DFT results

We ran r2SCAN on the 119Sn Mössbauer spectrum of Y5Pd2Sn (I4/mcm) and found that its Sn Mössbauer shift δ (w.r.t. CaSnO3 or SnO2) is 1.71 mm/s, its Sn quadrupole splitting is 0.14 mm/s, its V_zz(Sn) is -1.75 ×10²¹ V/m² and its (V_xx − V_yy)/V_zz at the Sn site is 0.00.

We ran r2SCAN on tin-119 Mössbauer spectra of Ba2Pt6SnP (C2/m, no. 12) and found that its Sn Mössbauer shift δ (w.r.t. CaSnO3 or SnO2) is 1.42 mm/s, its Sn quadrupole splitting is 1.12 mm/s, its V_zz(Sn) is -13.5 ×10²¹ V/m² and its (V_xx − V_yy)/V_zz at the Sn site is 0.05.